First-principles data

[DFT (r2SCAN)] Ca5Sn2P6 (Pbam): vibrational free energy (50 K) = 35 meV/atom, vibrational free energy (100 K) = 32 meV/atom, vibrational free energy (200 K) = 16 meV/atom, vibrational free energy (298 K) = -11 meV/atom, vibrational free energy (600 K) = -136 meV/atom, vibrational free energy (1000 K) = -360 meV/atom
[DFT (r2SCAN)] Ba2AgTaO6 (Fm-3m): vibrational free energy (50 K) = 50 meV/atom, vibrational free energy (100 K) = 47 meV/atom, vibrational free energy (200 K) = 34 meV/atom, vibrational free energy (298 K) = 11 meV/atom, vibrational free energy (600 K) = -98 meV/atom, vibrational free energy (1000 K) = -300 meV/atom
[DFT (r2SCAN)] Hf₃Nb₂Ga₃ (#193): vibrational free energy (50 K) = 29 meV/atom, vibrational free energy (100 K) = 25 meV/atom, vibrational free energy (200 K) = 6 meV/atom, vibrational free energy (298 K) = -25 meV/atom, vibrational free energy (600 K) = -161 meV/atom, vibrational free energy (1000 K) = -402 meV/atom
[DFT (r2SCAN)] La₃BiO₃ (#12): vibrational free energy (50 K) = 36 meV/atom, vibrational free energy (100 K) = 32 meV/atom, vibrational free energy (200 K) = 12 meV/atom, vibrational free energy (298 K) = -17 meV/atom, vibrational free energy (600 K) = -149 meV/atom, vibrational free energy (1000 K) = -382 meV/atom
[r2SCAN+rVV10] Rb4ZnSb2 (R-3m): vibrational free energy (50 K) = 11 meV/atom, vibrational free energy (100 K) = 0.0 meV/atom, vibrational free energy (200 K) = -39 meV/atom, vibrational free energy (298 K) = -89 meV/atom, vibrational free energy (600 K) = -289 meV/atom, vibrational free energy (1000 K) = -614 meV/atom
[r2SCAN+rVV10] Cs6OCl4 (R-3c): vibrational free energy (50 K) = 15 meV/atom, vibrational free energy (100 K) = 5 meV/atom, vibrational free energy (200 K) = -29 meV/atom, vibrational free energy (298 K) = -75 meV/atom, vibrational free energy (600 K) = -261 meV/atom, vibrational free energy (1000 K) = -568 meV/atom
[r2SCAN+rVV10] Pt₂CrSe₆ (#12): vibrational free energy (50 K) = 29 meV/atom, vibrational free energy (100 K) = 25 meV/atom, vibrational free energy (200 K) = 5 meV/atom, vibrational free energy (298 K) = -25 meV/atom, vibrational free energy (600 K) = -163 meV/atom, vibrational free energy (1000 K) = -405 meV/atom
[DFT (r2SCAN)] Rb₂Sn₂O₃ (#166): vibrational free energy (50 K) = 37 meV/atom, vibrational free energy (100 K) = 32 meV/atom, vibrational free energy (200 K) = 10 meV/atom, vibrational free energy (298 K) = -22 meV/atom, vibrational free energy (600 K) = -162 meV/atom, vibrational free energy (1000 K) = -405 meV/atom
[DFT (r2SCAN)] Ca2AlSbO6 (P21/c): vibrational free energy (50 K) = 70 meV/atom, vibrational free energy (100 K) = 69 meV/atom, vibrational free energy (200 K) = 62 meV/atom, vibrational free energy (298 K) = 48 meV/atom, vibrational free energy (600 K) = -30 meV/atom, vibrational free energy (1000 K) = -189 meV/atom
[DFT (r2SCAN)] NH4ZnBP2O8 (P-1): vibrational free energy (50 K) = 156 meV/atom, vibrational free energy (100 K) = 155 meV/atom, vibrational free energy (200 K) = 149 meV/atom, vibrational free energy (298 K) = 138 meV/atom, vibrational free energy (600 K) = 79 meV/atom, vibrational free energy (1000 K) = -43 meV/atom
[DFT (r2SCAN)] Sr₅Ga₂N₄ (#64): vibrational free energy (50 K) = 40 meV/atom, vibrational free energy (100 K) = 37 meV/atom, vibrational free energy (200 K) = 20 meV/atom, vibrational free energy (298 K) = -7 meV/atom, vibrational free energy (600 K) = -130 meV/atom, vibrational free energy (1000 K) = -351 meV/atom
[DFT (r2SCAN)] ZnSn(BO3)2 (R-3): vibrational free energy (50 K) = 100 meV/atom, vibrational free energy (100 K) = 99 meV/atom, vibrational free energy (200 K) = 93 meV/atom, vibrational free energy (298 K) = 81 meV/atom, vibrational free energy (600 K) = 14 meV/atom, vibrational free energy (1000 K) = -124 meV/atom
[DFT (r2SCAN)] NbP (#187): vibrational free energy (50 K) = 50 meV/atom, vibrational free energy (100 K) = 49 meV/atom, vibrational free energy (200 K) = 40 meV/atom, vibrational free energy (298 K) = 22 meV/atom, vibrational free energy (600 K) = -74 meV/atom, vibrational free energy (1000 K) = -258 meV/atom
[DFT (r2SCAN)] SrY₂O₄ (#227): vibrational free energy (50 K) = 54 meV/atom, vibrational free energy (100 K) = 53 meV/atom, vibrational free energy (200 K) = 42 meV/atom, vibrational free energy (298 K) = 24 meV/atom, vibrational free energy (600 K) = -73 meV/atom, vibrational free energy (1000 K) = -257 meV/atom
[DFT (r2SCAN)] Cu₂Al₂TeS₃ (#5): vibrational free energy (50 K) = 41 meV/atom, vibrational free energy (100 K) = 38 meV/atom, vibrational free energy (200 K) = 21 meV/atom, vibrational free energy (298 K) = -5 meV/atom, vibrational free energy (600 K) = -125 meV/atom, vibrational free energy (1000 K) = -343 meV/atom
[DFT (r2SCAN)] BaPH (#160): vibrational free energy (50 K) = 80 meV/atom, vibrational free energy (100 K) = 76 meV/atom, vibrational free energy (200 K) = 58 meV/atom, vibrational free energy (298 K) = 32 meV/atom, vibrational free energy (600 K) = -87 meV/atom, vibrational free energy (1000 K) = -296 meV/atom